First-principles data

formula  case  method  remark  result
α-quartz SiO2(0001) with a geminal silanol density of 9.7 nm⁻²  etch step (*O)2SiF(OH) + HF(g) + NH3(g) → (*O)2SiF2 + H2O(g) + NH3(g) (HF replacing OH, with NH3 as the proton's relay), A_cell = 1.44 nm²  transition-state theory on RPBE//r²SCAN+rVV10  r2SCAN+rVV10 missed its lab check on barriers; a higher saddle may lie on the way; a lower adsorbed state, with the proton already passed, may exist; a proton is already shared or passed in the adsorbed state; the products lie above the transition state; the saddle covers only a later part of the step; the saddle may be that of another motion  log10 of the forward rate constant (s⁻¹) at 25 °C, starting from the adsorbed reactant 4.2; log10 of the forward rate constant (s⁻¹) at 250 °C, starting from the adsorbed reactant 8.5; log10 of the forward rate constant (s⁻¹) at 600 °C, starting from the adsorbed reactant 10.9
chlorine-covered silicon (001)-2×1 surface containing rebonded SB steps  reaction SiH4(g) + Cl* → H* + SiH3Cl(g) (exchange with a surface group; the two bonds swap partners) at a surface Si atom that is rebonded to a step, in-plane supercell area 4.73 nm²  transition-state theory on ωB97M-V//r²SCAN+rVV10  not checked against measurements  base-10 logarithm of the rate constant (s⁻¹) at 800 °C, with the adsorbed state as the initial state 3.9